Simulation summary

PBE+D3(BJ) gives chromium(II) bromide in P-1 ((001)-plane biaxial strain: +0.5%) (remark: doubtful: the k-points may have missed a band edge, or a crossing of bands) a mean electron mass of 1.51 m_e. In the lab, unstrained Pd3P (Fe3C type, oP16, Pnma) shows a band gap of 0 eV (a metal, no gap). revTPSS predicts that Pd3P in Pnma (-1.6% uniaxial strain along [010]) has a calculated band gap of 0.00 eV. GGA-PBE predicts that NbSbO<sub>5</sub> in Cc ((001)-plane biaxial strain: -0.8%) has a longest distance from Sb to its first shell of neighbours of 2.066 Å and a strain normal to the (001) plane of 0.590 %. GGA-PBE predicts that AlNb<sub>4</sub>VN<sub>6</sub> in P3m1 has a density of states within about 0.4 eV of the Fermi level of 0.495 states/eV per atom. GGA-PBEsol predicts that YScInN3 in Imm2 (+5.4% shear strain between [001] and [100]) has a mean distance to the nearest neighbour of 2.233 Å, a shortest distance from N to its first shell of neighbours of 2.189 Å and a longest distance from N to its first shell of neighbours of 2.614 Å. PET-MAD-S 1.6 (machine-learned potential) predicts that GaBAl<sub>4</sub>N<sub>6</sub> in Cm (remark: without LO-TO splitting) has a top optical phonon of 903 cm-1. GGA-PBE gives MnNiSb<sub>6</sub> in C2/m an energy of formation of -0.08 eV/atom. EAM (force field) predicts that ZrWMo in Imma ((001)-plane biaxial strain: +1%) has an energy relative to the unstrained cell of 3.963 meV/atom and a mean in-plane stress, positive in tension of 3.412 GPa. MS2 gives palladium monosilicide in P4/nmm a density of states within about 0.2 eV of the Fermi level of 0.243 states/eV per atom and a mean Fermi velocity of 7.387 10⁵ m/s. PBE+U predicts that Gd<sub>3</sub>Ir<sub>6</sub>In<sub>5</sub> in Immm has a net moment of 1.55 μB/atom. PW91 gives YInGa<sub>4</sub>Al<sub>2</sub>N<sub>8</sub> in Cm (remark: doubtful: it includes the strain energy of another functional's geometry) an energy of formation of -0.67 eV/atom. GGA-PBEsol gives SnCdO2 in P4mm (on the lattice of SnMgO2) a mean electron mass of 0.33 m_e. PET-OMAD-S (machine-learned potential) gives BeCd<sub>2</sub>HgS<sub>4</sub> in Pm a lowest optical phonon at the zone centre (negative if imaginary) of 30.32 cm⁻¹. PET-MAD-S 1.6 (machine-learned potential) predicts that In2SbAl2As5 in R3m has an energy of formation of -0.26 eV/atom. DFT-LDA gives SiGe in P6<sub>3</sub>mc (-4.5% (0001) biaxial strain, out-of-plane dimension fixed) a lowest optical phonon at the zone centre (negative if imaginary) of 51.68 cm⁻¹. HSE06@PBE gives Ca<sub>2</sub>ZrHfO<sub>6</sub> in Fm-3m (constrained to the Sr<sub>2</sub>ZrHfO<sub>6</sub> lattice) a calculated band gap of 5.25 eV.